First-principles data

an unsupported (110) nanosheet comprising 6 cationic layers of t-ZrO2 (P42/nmc) (indexing cell 3.6 × 3.6 × 5.2 Å, biaxial strain: +3%, adsorbates: none, symmetry: constrained) was studied in r²SCAN+rVV10 (remark: not checked against measurements; keeps its phase only while its symmetry is held), where its mean bond length in cation layer 1 (counted from the surface, mean of both faces) equals 2.114 Å, its mean bond length in cation layer 2 (counted from the surface, mean of both faces) equals 2.166 Å and its mean bond length in cation layer 3 (counted from the surface, mean of both faces) equals 2.148 Å.

a free-standing (111) film of 2 cation layers cut from monoclinic (P21/c) HfO2 (with 4 × (O replaced by 2 F) on each face per 49 Å² cell) was studied in r²SCAN+rVV10 (remark: not checked against measurements; it may have no barrier to the lower form; only metastable), where its mean bond length in cation layer 1 (counted from the surface, mean of both faces) equals 2.074 Å.